Computed values

Compound, Case, Functional, Lowest Re–Cl bond order (Wiberg), WBI_max(Re–Cl), min. WBI(Re=O), Re–O(oxo) Wiberg bond order (max.), Re–OH Wiberg bond index, Wiberg bond index for Re–O(aqua)
[ReO2Cl2(OH)(H2O)] in water, S = 0 state in a distorted octahedral environment, ωB97M-V/SMD//B3LYP-D4 with no outer waters, 0.49, 0.68, 1.71, 1.75, 0.83, 0.20